First-principles data

formula	system	theory	remark	Si 2p BE (vs. EF, calibrated to one measured line) [eV]
amorphous SiO₂ layer between (0001)-oriented ruthenium electrodes with an additional 1.1 oxygen atoms per square nanometre	Si atom (bonded to 3 O at 1.61 to 1.67 Å and 1 Si at 2.51 Å; 1.2 Å from the defect's centre; 3.5 Å into the amorphous SiO2 from the electrode's outer plane) at an O vacancy (3.8 Å into the amorphous SiO2 from the electrode's outer plane) in a stack	PBEsol ΔSCF on r2SCAN geometries	atoms' shifts narrowly missed their lab check; one small model of the interface; the oxide's binding energies are probably too high	101.89